DFT results

MgAg$_{2}$GeSe$_{4}$ (P1) / r2SCAN+rVV10 (remark: doubtful: it includes the strain energy of another functional's geometry) / energy relative to the I-4 order 20.10 meV/atom
Cd$_{2}$SnSiAs$_{4}$ (Aem2) / r2SCAN0 (remark: doubtful: it includes the strain energy of another functional's geometry) / energy relative to the I-4 order 27.97 meV/atom